First-principles data

* (101) facet of SiO2 (α-cristobalite) terminated by NH2 at an areal density of 4.9 nm⁻², band of the scissor of NH2 bonded to Si (4 modes per cell) at the reacting site after the step N-H* + HfCl4 → N-HfCl3* + HCl, cell covering 1.6 square nanometres: DFT-PBEsol (remark: such values missed their lab check in r2SCAN+rVV10; one of several forms of this termination; the product may have lower forms) harmonic wavenumber (intensity-weighted mean) 1519 cm-1